First-principles data

With rev-vdW-DF2, we obtain for MoSn2Te6 (space group R-3) a ρ of 6.803 g/cm³, an average nearest-neighbor distance of 2.796 Å, a unit-cell edge length a of 7.362 Å, a length of lattice vector c of 17.15 Å and a Te-site bond length averaged over the 3 nearest neighbours of 2.934 Å.

With r2SCAN+rVV10, we obtain for MoReS2Se2 (space group P3m1) a ρ of 7.279 g/cm³, an average nearest-neighbor distance of 2.440 Å, a unit-cell edge length a of 3.245 Å, a length of lattice vector c of 12.61 Å and a Mo-site bond length averaged over the 6 nearest neighbours of 2.470 Å.

With DFT (PBEsol), we obtain for NbRuCo3Cu3 (space group P-4m2) a ρ of 9.735 g/cm³, an average nearest-neighbor distance of 2.555 Å, a unit-cell edge length a of 3.616 Å, a length of lattice vector c of 7.325 Å and a Ru-site bond length averaged over the 12 nearest neighbours of 2.556 Å.

With DFT (PBEsol), we obtain for Ta2Zr3CN4 (space group I4/mmm) a ρ of 10.23 g/cm³, an average nearest-neighbor distance of 2.218 Å, a unit-cell edge length a of 3.173 Å, a length of lattice vector c of 22.68 Å and a Zr-site bond length averaged over the 6 nearest neighbours of 2.264 Å.

Calculations on TaTi2S4Se2 (space group P-3m1) with PBE+D3(BJ) yield a ρ of 5.447 g/cm³, an average nearest-neighbor distance of 2.454 Å, a unit-cell edge length a of 3.385 Å, a length of lattice vector c of 17.30 Å and a Ti-site bond length averaged over the 6 nearest neighbours of 2.469 Å.

Calculations on Re2STe3 (space group P3m1) with rev-vdW-DF2 yield a ρ of 9.447 g/cm³, an average nearest-neighbor distance of 2.608 Å, a unit-cell edge length a of 3.474 Å, a length of lattice vector c of 13.24 Å and a Re-site bond length averaged over the 6 nearest neighbours of 2.637 Å.

Calculations on Ta2MoS8 (space group Cmmm) with DFT (PBE) yield a ρ of 4.213 g/cm³, an average nearest-neighbor distance of 2.342 Å, a unit-cell edge length a of 4.708 Å, a b of 25.25 Å, a length of lattice vector c of 4.738 Å and a mean distance between the S site and its first-shell neighbors of 2.405 Å.

Calculations on AuScO2 (space group P63/mmc) with DFT (PBEsol) yield a ρ of 8.364 g/cm³, an average nearest-neighbor distance of 2.049 Å, a unit-cell edge length a of 3.221 Å, a length of lattice vector c of 12.10 Å and a Sc-site bond length averaged over the 6 nearest neighbours of 2.110 Å.

Calculations on cubic double perovskite Sr2ZnMoO6 with DFT (PBEsol) yield a ρ of 5.830 g/cm³, an average nearest-neighbor distance of 2.096 Å, a unit-cell edge length a of 7.899 Å and a Zn-site bond length averaged over the 6 nearest neighbours of 2.045 Å.

Experiment gives HoP (Fm-3m) a density of 7.304 g/cm³ (X-ray) and a = 5.626 Å (NaCl type). Calculations on HoP (space group Fm-3m) with DFT (PBEsol) (remark: not the ground state) yield a ρ of 7.630 g/cm³, an average nearest-neighbor distance of 2.773 Å, a unit-cell edge length a of 5.546 Å and a P-site bond length averaged over the 6 nearest neighbours of 2.773 Å.

Calculations on RuCoNi (space group I4mm) with DFT (PBEsol) yield a ρ of 10.66 g/cm³, an average nearest-neighbor distance of 2.478 Å, a unit-cell edge length a of 2.552 Å, a length of lattice vector c of 10.47 Å and a Ru-site bond length averaged over the 12 nearest neighbours of 2.536 Å.

Calculations on Au4OS (space group P-43m) with DFT (PBEsol) yield a ρ of 11.52 g/cm³.

With rev-vdW-DF2, we obtain for NbReTe4 (space group P-6m2) a ρ of 8.442 g/cm³, an average nearest-neighbor distance of 2.754 Å, a unit-cell edge length a of 3.652 Å, a length of lattice vector c of 13.45 Å and a Nb-site bond length averaged over the 6 nearest neighbours of 2.798 Å.

Calculations on ScBPAs (space group R3m) with DFT (PBEsol) yield a ρ of 3.623 g/cm³, an average nearest-neighbor distance of 2.142 Å, a unit-cell edge length a of 3.560 Å, a length of lattice vector c of 20.25 Å and a Sc-site bond length averaged over the 4 nearest neighbours of 2.530 Å.

Calculations on HfNbN2 (space group P-6m2) with DFT (PBE) yield a ρ of 11.10 g/cm³, an average nearest-neighbor distance of 2.229 Å, a unit-cell edge length a of 3.050 Å, a length of lattice vector c of 5.560 Å and a Nb-site bond length averaged over the 6 nearest neighbours of 2.215 Å.

With DFT (PBE), we obtain for Al2AsSb (space group R3m) a ρ of 3.878 g/cm³, an average nearest-neighbor distance of 2.542 Å, a unit-cell edge length a of 4.231 Å, a length of lattice vector c of 20.77 Å and an Al-site bond length averaged over the 4 nearest neighbours of 2.594 Å.

Calculations on AlPN2 (space group Amm2) with PBE+D3(BJ) yield a ρ of 3.037 g/cm³, an average nearest-neighbor distance of 1.747 Å, a unit-cell edge length a of 5.789 Å, a b of 3.366 Å, a length of lattice vector c of 14.48 Å and a P-site bond length averaged over the 3 nearest neighbours of 1.737 Å.

With DFT (r2SCAN), we obtain for In2ZnF4 (space group I4/mmm) a ρ of 5.248 g/cm³, an average nearest-neighbor distance of 2.254 Å, a unit-cell edge length a of 4.061 Å, a length of lattice vector c of 14.24 Å and a Zn-site bond length averaged over the 6 nearest neighbours of 2.017 Å.

Calculations on Au2Pb (space group Fd-3m) ((110) plane strained biaxially by +2.4%) with DFT (r2SCAN) yield a ρ of 15.03 g/cm³, an average nearest-neighbor distance of 2.974 Å, a shortest Au–neighbor distance in the first coordination shell of 2.767 Å, a largest Au–ligand distance in the first coordination shell of 2.913 Å and a strain perpendicular to the (110) plane of -2.753 %.

With DFT (PBEsol), we obtain for Ti2NiCN2 (space group P3m1) a ρ of 5.498 g/cm³, an average nearest-neighbor distance of 1.978 Å, a unit-cell edge length a of 2.997 Å, a length of lattice vector c of 7.551 Å and a Ni-site bond length averaged over the 6 nearest neighbours of 2.279 Å.

With PBE+D3(BJ), we obtain for TiVS3Se (space group P3m1) a ρ of 4.193 g/cm³, an average nearest-neighbor distance of 2.408 Å, a unit-cell edge length a of 3.261 Å, a length of lattice vector c of 11.78 Å and a V-site bond length averaged over the 6 nearest neighbours of 2.378 Å.

Calculations on Hf2TiO6 (space group P-3m1) with DFT (r2SCAN) yield a ρ of 9.078 g/cm³, an average nearest-neighbor distance of 2.111 Å, a unit-cell edge length a of 3.524 Å, a length of lattice vector c of 8.519 Å and a Ti-site bond length averaged over the 8 nearest neighbours of 2.107 Å.

Calculations on FeNbS4 (space group P-6m2) with PBE+D3(BJ) yield a ρ of 4.482 g/cm³, an average nearest-neighbor distance of 2.365 Å, a unit-cell edge length a of 3.229 Å, a length of lattice vector c of 11.36 Å and a Nb-site bond length averaged over the 6 nearest neighbours of 2.451 Å.

In the lab, TaCo3 (Pm-3m) shows a density of 12.25 g/cm³ (α, Cu3Au type, X-ray density, metastable phase, X-ray diffraction) and a = 3.647 Å (α, fcc). With DFT (PBEsol), we obtain for L12 TaCo3 (space group Pm-3m) a ρ of 12.87 g/cm³, an average nearest-neighbor distance of 2.537 Å, a unit-cell edge length a of 3.587 Å and a Co-site bond length averaged over the 12 nearest neighbours of 2.537 Å.